## Cs2Au2HfSe3S in P1
OFR2 results
conduction-band effective mass: 0.27 m₀

## K₂BaTa₂O₇ in I4/mmm, pressure: 16 GPa
r²SCAN+SOC results
calculated E_gap: 2.66 eV

## TaHfSi in Fmmm, in the TaNbSi lattice
r²SCAN results
intrinsic resistivity at 300 K: 22.3 μΩ·cm

## Y₂ErAuZn₂ in P3̄m1
PET-OMat-S (machine-learned potential) results
Voigt–Reuss–Hill shear modulus: 32.12 GPa
Hill-averaged Young's modulus: 83.27 GPa
c11: 116.0 GPa
c12: 47.73 GPa
c13: 41.87 GPa
c33: 117.5 GPa

## TlFeB₂O₆ in R3̄
HSE06 results
remark: not the ground state
E_f: -1.85 eV atom⁻¹

## NbIrCuAl in F4̄3m
HSE06 results
calculated E_gap: 0.51 eV

## Ti2Rh4SiGe in Cmmm, +0.75% biaxial strain in the (001) plane
LDA results
DOS near EF (about ±0.2 eV): 0.473 states/eV per atom

## Y₃Ir₂CuAl₃ in P6̄2m
LDA results
calculated E_gap: 0.00 eV

## Mn2GeSe4 in I-42m
SevenNet-l3i5 (machine-learned potential) results
remark: doubtful: it relaxed to a cell whose proportions differ from the given one's by over 8%
E_f: -0.36 eV atom⁻¹

## Al4PAs2Sb in P-42m
vdW-DF3-opt2 results
cell volume per atom: 24.0 Å^3/atom

## LaAuSe₂ in C2/m
r²SCAN results
low-frequency dielectric constant: 14.3

## copper indium oxide in C2/m
PBEsol results
remark: doubtful: it relaxed to a cell whose proportions differ from the given one's by over 8%
compression modulus: 134 GPa

## Ru₃Co₂Al₅ in P4/mmm
MACE-MPA-0 (machine-learned potential) results
cell volume per atom: 12.9 Å^3/atom

## Ga₄P₂AsSb in I4̄2m
PBEsol results
conduction-band effective mass: 0.06 m₀

## yttrium sesquiselenide in P2₁/m, in the Bi₂Se₃ lattice
HSE06 results
calculated E_gap: 2.33 eV

## OsHCl₆ in C2/m, pressure: 2 GPa
rVV10 results
cell volume per atom: 20.5 Å^3/atom